Computed values

DFT-LDA predicts that CsRbGe2F6 (Pm, No. 6) has an enthalpy of formation of -2.71 eV per atom.
r2SCAN meta-GGA predicts that 4H-silicon carbide (under an applied pressure of 5 GPa) has a computed energy band gap of 2.62 eV. In experiments on SiC (4H, P63mc) at ambient pressure, the band gap is 3.3 eV (indirect).
optB88-vdW predicts that Ca4TaNbN6 (C2, No. 5) has an atomic volume of 15.5 Å3/atom.
r2SCAN meta-GGA predicts that ZrNb2WP4 (Pmm2, No. 25) has a computed energy band gap of 0.00 eV.
DFT (PBEsol) gives Rb2KTlCl4 (P2/m, No. 10) a CBM effective mass of 0.62 m_e.
r2SCAN meta-GGA gives CaLa2TiO6 (R3, No. 146) (remark: doubtful) a min. optical phonon freq. at Γ (imag. as negative) of 51.58 cm⁻¹, an average electronic part of the relative permittivity of 4.741, a static refractive index n(0) averaged over directions of 2.178 and a birefringence n_∥ − n_⊥ relative to the optic axis of -0.054.
HSE06 hybrid DFT predicts that Cd4SeTe3 (Pm) (-1.5% biaxial strain in the (001) plane, other dimensions held) (remark: without LO-TO splitting) has a maximum zone-center phonon frequency (no LO-TO splitting) of 180 cm⁻¹.
optB88-vdW predicts that Fe2InPb (Imm2, No. 44) has a density of states within about 0.4 eV of the Fermi energy of 0.739 states/eV per atom, a near-E_F spin polarization of -28.52 % and a highest spin magnetic moment among all atomic sites of 2.127 μ_B.